Sn₃Zr₅N (P6₃/mcm, hexagonal), r2SCAN structure | r2SCAN meta-GGA | (ρ₀λ)_a, constant mean free path 32.3 ×10⁻¹⁶ Ω m² | product of bulk resistivity and electron mean free path for current along c, with constant mean free path 18.1 ×10⁻¹⁶ Ω m² | resistivity-mean free path product ρλ in the constant-λ approximation (from the orientationally averaged conductivity) 25.6 ×10⁻¹⁶ Ω m²
C15 LuAl₂, r2SCAN structure | DFT (PBEsol) | resistivity–mean free path product, constant-λ approximation 13.9 ×10⁻¹⁶ Ω m²
AlRhLi₂ (F-43m, cubic), r2SCAN structure | HSE06 hybrid DFT | resistivity–mean free path product, constant-λ approximation 9.47 ×10⁻¹⁶ Ω m²
YPdSi (Pmmn), r2SCAN structure, axes a < c < b | r2SCAN with spin–orbit coupling | (ρ₀λ)_a, constant mean free path 17.2 ×10⁻¹⁶ Ω m² | ρλ along the b axis at constant λ 29.6 ×10⁻¹⁶ Ω m² | product of bulk resistivity and electron mean free path for current along c, with constant mean free path 43.3 ×10⁻¹⁶ Ω m² | resistivity-mean free path product ρλ in the constant-λ approximation (from the orientationally averaged conductivity) 26.1 ×10⁻¹⁶ Ω m²
Ca2Pd2Ag (Immm), r2SCAN structure, axes a < b < c | HSE06 hybrid DFT | (ρ₀λ)_a, constant mean free path 15.1 ×10⁻¹⁶ Ω m² | ρλ along the b axis at constant λ 15.5 ×10⁻¹⁶ Ω m² | product of bulk resistivity and electron mean free path for current along c, with constant mean free path 20.5 ×10⁻¹⁶ Ω m² | resistivity-mean free path product ρλ in the constant-λ approximation (from the orientationally averaged conductivity) 16.7 ×10⁻¹⁶ Ω m²
IrNb (Pmma, orthorhombic) | DFT (PBEsol) (remark: not checked against measurements; the lattice has imaginary phonons at 295 K in one or more functionals) | (ρ₀λ)_a, constant mean free path 10.6 ×10⁻¹⁶ Ω m² | ρλ along the b axis at constant λ 6.52 ×10⁻¹⁶ Ω m² | product of bulk resistivity and electron mean free path for current along c, with constant mean free path 8.11 ×10⁻¹⁶ Ω m² | orientation-averaged ρ₀λ figure of merit in the constant-mean-free-path approximation 8.10 ×10⁻¹⁶ Ω m²
L12 PbPd₃, r2SCAN structure | DFT (PBEsol) | resistivity–mean free path product, constant-λ approximation 71.5 ×10⁻¹⁶ Ω m²
Ir₃Mo (P6₃/mmc, hexagonal) | DFT (PBEsol) (remark: not checked against measurements) | (ρ₀λ)_a, constant mean free path 9.48 ×10⁻¹⁶ Ω m² | product of bulk resistivity and electron mean free path for current along c, with constant mean free path 8.40 ×10⁻¹⁶ Ω m² | orientation-averaged ρ₀λ figure of merit in the constant-mean-free-path approximation 9.09 ×10⁻¹⁶ Ω m²
Bi₅HfLa₃ (P6₃/mcm, hexagonal), r2SCAN structure | r2SCAN meta-GGA (remark: without dispersion, so weakly bound layers or chains may lie too far apart) | (ρ₀λ)_a, constant mean free path 82.4 ×10⁻¹⁶ Ω m² | product of bulk resistivity and electron mean free path for current along c, with constant mean free path 21.0 ×10⁻¹⁶ Ω m² | resistivity-mean free path product ρλ in the constant-λ approximation (from the orientationally averaged conductivity) 41.7 ×10⁻¹⁶ Ω m²
V (Im-3m, cubic) | r2SCAN meta-GGA (remark: not checked against measurements) | resistivity–mean free path product, constant-λ approximation 3.52 ×10⁻¹⁶ Ω m²
WC-type NbN (P-6m2), r2SCAN structure | r2SCAN with spin–orbit coupling | (ρ₀λ)_a, constant mean free path 84.3 ×10⁻¹⁶ Ω m² | product of bulk resistivity and electron mean free path for current along c, with constant mean free path 121 ×10⁻¹⁶ Ω m² | resistivity-mean free path product ρλ in the constant-λ approximation (from the orientationally averaged conductivity) 93.8 ×10⁻¹⁶ Ω m²
Ni2B (I4/mcm) | RPBE (remark: not checked against measurements) | (ρ₀λ)_a, constant mean free path 9.34 ×10⁻¹⁶ Ω m² | product of bulk resistivity and electron mean free path for current along c, with constant mean free path 6.13 ×10⁻¹⁶ Ω m² | orientation-averaged ρ₀λ figure of merit in the constant-mean-free-path approximation 7.95 ×10⁻¹⁶ Ω m²
CaSb₂ (P2₁/m, monoclinic), r2SCAN structure, axes b < a < c | HSE06 hybrid DFT (remark: without dispersion, so weakly bound layers or chains may lie too far apart) | resistivity-mean free path product ρλ in the constant-λ approximation (from the orientationally averaged conductivity) 87.4 ×10⁻¹⁶ Ω m²
Mo₂Hf (Fd-3m, cubic) | TASK (remark: not checked against measurements) | resistivity–mean free path product, constant-λ approximation 12.2 ×10⁻¹⁶ Ω m²
D022 NbAl₃, D022 structure | r2SCAN meta-GGA (remark: not checked against measurements) | (ρ₀λ)_a, constant mean free path 87.8 ×10⁻¹⁶ Ω m² | product of bulk resistivity and electron mean free path for current along c, with constant mean free path 62.9 ×10⁻¹⁶ Ω m² | orientation-averaged ρ₀λ figure of merit in the constant-mean-free-path approximation 77.6 ×10⁻¹⁶ Ω m²
Cs7O (P-6m2), r2SCAN structure | r2SCAN with spin–orbit coupling | (ρ₀λ)_a, constant mean free path 68.5 ×10⁻¹⁶ Ω m² | product of bulk resistivity and electron mean free path for current along c, with constant mean free path 68.6 ×10⁻¹⁶ Ω m² | resistivity-mean free path product ρλ in the constant-λ approximation (from the orientationally averaged conductivity) 68.5 ×10⁻¹⁶ Ω m²